Computed values

| Formula | Case | Method | Remark | Result |
|---|---|---|---|---|
| vacancy-compensated La-doped Pca2₁ HfO₂, La on 12.5% of cation sites and vacancies on 3.12% of O sites | biaxially strained (-2%) (001) film, one Hf₂₈La₄O₆₂ special quasi-random supercell, monodomain state, direction 1 the long axis and direction 3 the polar axis, with P measured from fluorite | r2SCAN+rVV10 | not checked against measurements; the polar phase is strongly distorted | d33,f along the film normal 0.58 pm/V |
| AlN (wurtzite), Lu content 33.3% of cation sites | (0001) film, equibiaxial strain +2%, one SQS realization (Al₃₂Lu₁₆N₄₈), single polarization domain | r²SCAN | the same calculation in r2SCAN+rVV10 missed its lab check | d33,f along the film normal 13.21 pm/V |
| La- and Nb-codoped o-HfO₂ (Pca2₁), La at 6.25% and Nb at 6.25% of the cation sublattice | biaxially strained (+2%) (001) film, one Hf₂₈La₂Nb₂O₆₄ special quasi-random supercell, monodomain state, direction 1 the long axis and direction 3 the polar axis, with P measured from fluorite | GGA-PBEsol | not checked against measurements | d33,f along the film normal -7.04 pm/V |
| polar orthorhombic (Pca21) Hf0.5Zr0.5O2 with Ba on 3.12% of the cation sites and compensating vacancies on 1.56% of the O sites | (001) film at +2% biaxial strain, one quasi-random Zr16Hf15BaO63 cell, single domain, axis 1 the long one and 3 along the polarization as counted from fluorite | r2SCAN+rVV10 | not checked against measurements | d33,f along the film normal -6.43 pm/V |
| titanium-doped HfO₂ in the polar Pca2_1 phase, Ti on 6.25% of cation sites | biaxially strained (+1%) (111) film, one Hf₃₀Ti₂O₆₄ special quasi-random supercell, monodomain state, direction 1 the long axis and direction 3 the polar axis, with P measured from fluorite | r2SCAN+rVV10 | not checked against measurements | d33,f along the film normal -1.44 pm/V |
| vacancy-compensated Mg-doped Pca2₁ ZrO₂, Mg on 3.12% of cation sites and vacancies on 1.56% of O sites | biaxially strained (-2%) (111) film, one Zr₃₁MgO₆₃ special quasi-random supercell, monodomain state, direction 1 the long axis and direction 3 the polar axis, with P measured from fluorite | LDA | not checked against measurements | d33,f along the film normal -3.30 pm/V |
| vacancy-compensated La-doped Pca2₁ Hf₀.₅Zr₀.₅O₂, La on 6.25% of cation sites and vacancies on 1.56% of O sites | biaxially strained (-1%) (111) film, one Hf₁₅Zr₁₅La₂O₆₃ special quasi-random supercell, monodomain state, direction 1 the long axis and direction 3 the polar axis, with P measured from fluorite | LDA | not checked against measurements | d33,f along the film normal -3.58 pm/V |
| vacancy-compensated Ca-doped Pca2₁ Hf₀.₅Zr₀.₅O₂, Ca on 3.12% of cation sites and vacancies on 1.56% of O sites | biaxially strained (+2%) (111) film, one Zr₁₆Hf₁₅CaO₆₃ special quasi-random supercell, monodomain state, direction 1 the long axis and direction 3 the polar axis, with P measured from fluorite | r2SCAN+rVV10 | not checked against measurements | d33,f along the film normal 0.38 pm/V |
| vacancy-compensated Mg-doped Pca2₁ Hf₀.₅Zr₀.₅O₂, Mg on 3.12% of cation sites and vacancies on 1.56% of O sites | biaxially strained (-2%) (001) film, one Zr₁₆Hf₁₅MgO₆₃ special quasi-random supercell, monodomain state, direction 1 the long axis and direction 3 the polar axis, with P measured from fluorite | r²SCAN | not checked against measurements; functionals disagree widely | d33,f along the film normal -1.13 pm/V |
| wurtzite AlN with Zn on 16.7% of the cation sites and Zr on 16.7% of the cation sites | (0001) film at -2% biaxial strain, one quasi-random Al32Zn8Zr8N48 cell, single domain | r2SCAN+rVV10 | this method missed its lab check | d33,f along the film normal 5.04 pm/V |
| wurtzite AlN with Sc on 50% of the cation sites | (0001) film at -2% biaxial strain, one quasi-random Al24Sc24N48 cell, single domain | r2SCAN+rVV10 | not checked against measurements | d33,f along the film normal 17.39 pm/V |
| vacancy-compensated Ga-doped Pca2₁ Hf₀.₅Zr₀.₅O₂, Ga on 6.25% of cation sites and vacancies on 1.56% of O sites | biaxially strained (-1%) (001) film, one Hf₁₅Zr₁₅Ga₂O₆₃ special quasi-random supercell, monodomain state, direction 1 the long axis and direction 3 the polar axis, with P measured from fluorite | LDA | not checked against measurements | d33,f along the film normal -2.09 pm/V |
| calcium- and titanium-codoped wurtzite GaN, with 16.7% and 16.7% of cation sites occupied, respectively | (0001) film, equibiaxial strain 0%, one SQS realization (Ga₃₂Ca₈Ti₈N₄₈), single polarization domain | r²SCAN | the same calculation in r2SCAN+rVV10 missed its lab check | d33,f along the film normal 4.37 pm/V |
| vacancy-compensated Y-doped Pca2₁ ZrO₂, Y on 6.25% of cation sites and vacancies on 1.56% of O sites | biaxially strained (0%) (001) film, one Zr₃₀Y₂O₆₃ special quasi-random supercell, monodomain state, direction 1 the long axis and direction 3 the polar axis, with P measured from fluorite | r²SCAN | not checked against measurements | d33,f along the film normal -3.50 pm/V |
| GaN (wurtzite), B content 16.7% of cation sites | (0001) film, equibiaxial strain -1%, one SQS realization (Ga₄₀B₈N₄₈), single polarization domain | r2SCAN+rVV10 | this method missed its lab check; functionals disagree widely | d33,f along the film normal -0.10 pm/V |
| gadolinium- and gallium-doped Pca2_1 ZrO₂ with the two dopants on 6.25% and 6.25% of the cation sites respectively and 3.12% of the O sites vacant for charge compensation | unstressed, one Zr₂₈Gd₂Ga₂O₆₂ special quasi-random structure, single-domain, long axis labelled 1, positive 3 along the polarization relative to the fluorite parent phase | GGA-PBEsol | not checked against measurements; functionals disagree widely | effective piezoelectric coefficient d33,f of a clamped film along c -1.92 pm/V |